First-principles data

Crystal, Functional, Remark, Surface energy [J/m2]
ordered chalcopyrite P2SnZn(112) slab, r²SCAN+rVV10, may be polar, 1.15